Computed values

Mg3ZnCd2S4Se2 (P1) | r2SCAN meta-GGA | V/N 24.0 Å^3/atom
ordered Sn0.5Si0.5O2 (P6_3mc) | rigid-ion Morse (force field) | V/N 22.5 Å^3/atom
Li2ZrCoCu2Al3 (Amm2) | HISS+SOC | V/N 14.6 Å^3/atom
TaNb2WO8 (tantalum niobium tungsten oxide) (Imm2) | rev-vdW-DF2 | V/N 12.1 Å^3/atom